Within r2SCAN+rVV10, the reaction O-SiH2(NEt2)* + H → O-SiH(NEt2)* + H2 (hydrogen abstraction by a radical; following O-H* + SiH2(NEt2)2 → O-SiH2(NEt2)* + HNEt2; the grafted Si is bonded to one O of the surface) on α-cristobalite SiO$_{2}$(101) surface with a single-silanol density of 4.9 nm⁻² (1.63 nm² cell) (remark: not checked against measurements; no saddle was found) is found to have a ΔE‡ (from the start of the path) of 0.00 eV and a ΔE‡_overall, largest rise from any state to a subsequent one, desorption step included of 0.05 eV.